- Ti2InP (space group P63/mmc): r²SCAN (remark: without LO-TO splitting) ω<sub>max</sub>(Γ) 427 cm^-1
- Ni<sub>4</sub>CaS<sub>4</sub>O<sub>4</sub> (space group C2/m): r²SCAN volume per atom 13.5 Å³ per atom
- GaCdAsSe (space group R3m): PBEsol0 calculated minimum direct band gap 1.591 eV
- TeSe<sub>2</sub> (space group C2): HSE06+D3(BJ) calculated minimum direct band gap 1.108 eV